## non-polar orthorhombic (Pbcn) HfO2 with Ce on 6.25% of the cation sites, with the dopants filling adjacent cation planes in turn, normal to the polar phase's b axis, stress-free, Hf30Ce2O64 cell
r2SCAN+rVV10 results
remark: not checked against measurements
energy relative to the polar Pca21 phase: 65.9 meV per formula unit

## antipolar orthorhombic (Pbca) ZrO2 with Mo on 6.25% of the cation sites and compensating vacancies on 3.12% of the cation sites, stress-free, one quasi-random Zr29Mo2O64 cell
GGA-PBEsol results
remark: not checked against measurements
energy relative to the polar Pca21 phase: -4.1 meV per formula unit